First-principles data

[MACE-MPA-0 (machine-learned potential)] Sn₃Pb₅O₈ (Cm): atomic volume = 21 Å^3/atom
[GGA-PBEsol] PbZn₄S₅ (I4/mmm): formation energy from the elements = -0.4 eV/atom
[DFT-LDA] In₂GaSbAs₄ (I-42m), constrained to the In₂GaAlAs₄ lattice: DOS near E_F (about ±0.2 eV) = 0.283 states/eV per atom
[r²SCAN] WC-type molybdenum monocarbide: cell length a = 2.911 Å, unit cell dimension c = 2.818 Å, calculated density = 8.671 g/cm^3, average nearest-neighbor distance = 2.193 Å, smallest first-neighbour distance of molybdenum = 2.193 Å, maximum distance from Mo to its first-shell neighbors = 2.193 Å; vs expt.: a = 2.91, c = 2.82 Å (γ, Bh), density 8.7 g/cm³ (γ, hexagonal)
[GGA-PBEsol] CuBSSe (Cc), at a pressure of 16 GPa: electron band mass = 0.41 m₀
[HSE06+D3(BJ)] Nb₅O₂ (I4/mmm): formation energy from the elements = -1.1 eV/atom
[MACE-MPA-0 (machine-learned potential)] Ba₃Ni (Cmmm) (remark: without LO-TO splitting): highest phonon wavenumber at q = 0 (without LO–TO splitting) = 115 1/cm
[GGA-PBEsol] Cd₄S₃Se (Pm): theoretical energy band gap = 0.8 eV